First-principles data

Crystal & Space group & Case & Functional & Remark & Result \\
\hline
half-Heusler TiPtGe & #216 & biaxially strained by -3% in the (110) plane & r²SCAN & - & strain energy Es 31.74 meV per atom; mean biaxial stress (tension positive) -10.00 GPa \\
monoclinic Hf3N4 (hafnium(IV) nitride) & #12 & biaxially strained by -0.75% in the (001) plane & PBEsol & - & strain energy Es 1.895 meV per atom; mean biaxial stress (tension positive) -3.159 GPa \\
In2GaTe3 & P-3m1 & +2% biaxial strain in the (0001) plane, other dimensions held & vdW-DF2 & doubtful & strain energy Es 5.211 meV per atom \\
monoclinic Cd5 S3 Se1 Te2 Zn1 & #8 & (010)-plane biaxial strain: -3%, cell clamped out of plane & Stillinger-Weber (force field) & - & strain energy Es 22.14 meV per atom; mean biaxial stress (tension positive) -4.595 GPa \\
rhombohedral As1 Cd1 Sb1 Sn1 & #160 & +4.5% [0001] uniaxial strain & HSE12 & - & strain energy Es 12.10 meV per atom; uniaxial stress σ (positive in tension) 2.506 GPa \\
monoclinic As2 Ga1 In5 Sb4 & #5 & biaxially strained by +4.5% in the (001) plane & SOGGA & - & strain energy Es 28.82 meV per atom; mean biaxial stress (tension positive) 3.082 GPa \\
wurtzite beryllium sulfide & #186 & biaxially strained by -1.5% in the (11-20) plane & LDA & - & strain energy Es 4.803 meV per atom; mean biaxial stress (tension positive) -3.550 GPa \\
trigonal Al3 As6 Ga2 In1 & #156 & biaxially strained by +1.5% in the (0001) plane & GFN1-xTB (tight binding) & - & strain energy Es 3.658 meV per atom; mean biaxial stress (tension positive) 1.656 GPa \\
rhombohedral F1 H4 K5 & #166 & applied [0001]–[11-20] shear of +1.2% & SevenNet-0 (machine-learned potential) & - & strain energy Es 0.113 meV per atom; shearing stress (τ) 0.135 GPa \\
monoclinic Bi1 F1 O2 Pb1 & #11 & +1.5% strain along [001], no Poisson relaxation & PBEsol & - & strain energy Es 0.918 meV per atom; uniaxial stress σ (positive in tension) 1.018 GPa \\
monoclinic Ga2 Li2 S3 Se1 & #5 & applied [001]–[010] shear of +4.5% & SevenNet-0 (machine-learned potential) & - & strain energy Es 2.801 meV per atom; shearing stress (τ) 0.933 GPa \\
Ge2Si & I41/amd & +2% biaxial strain in the (110) plane, other dimensions held & LDA & - & strain energy Es 9.636 meV per atom; mean biaxial stress (tension positive) 3.482 GPa \\
rhombohedral ordered Sr0.5Ca0.5Br & #166 & +1.5% [1-100] uniaxial strain & PET-OMat-S (machine-learned potential) & - & strain energy Es 0.469 meV per atom; uniaxial stress σ (positive in tension) 0.239 GPa \\
monoclinic ordered Sc0.5In0.5N & #12 & +2.4% [001] uniaxial strain & PET-OMat-S (machine-learned potential) & - & strain energy Es 5.142 meV per atom; uniaxial stress σ (positive in tension) 5.450 GPa \\
wurtzite beryllium oxide & - & biaxially strained by -1.5% in the (11-20) plane & PBEsol & - & strain energy Es 5.289 meV per atom; mean biaxial stress (tension positive) -7.617 GPa \\
tetragonal ordered Sc0.5Al0.5N & #115 & biaxially strained by +2% in the (110) plane & r²SCAN & - & strain energy Es 4.704 meV per atom; mean biaxial stress (tension positive) 2.989 GPa \\